{"compound": "clean (111) surface of iridium", "system": "surface Ir atom (bonded to 9 Ir, and to 2 O of the adsorbate; 0.1 Å above the adsorbate-free surface's top heavy atom) beside the adsorbed product of the step O2 → O* + O* (O2 dissociates at its O-O bond), at a coverage of 0.98/nm²", "method": "r²SCAN ΔSCF on r²SCAN+rVV10 geometries", "remark": "the product may have lower forms", "core-level Ir 4f7/2 binding energy (from the Fermi level, calibrated to one measured line) [eV]": 60.82, "core-level Ir 4f7/2 binding-energy shift (relative to the substrate's own line) [eV]": 0.01, "initial-state part of the Ir 4f7/2 shift (relative to the substrate's own line) [eV]": -0.01, "final-state (screening) part of the Ir 4f7/2 shift (relative to the substrate's own line) [eV]": 0.02}